Calculated properties

Compound & Symmetry & Method & Remark & Energy of mixing from HfZrTiNi4As4 and HfZrTiNi4P4 in the Pm structure [meV/atom] \\
\hline
Ni$_4$TiZrHfAs$_2$P$_2$ & Pm, #6 & BEEF-vdW & doubtful: it includes the strain energy of another functional's geometry & -15.23 \\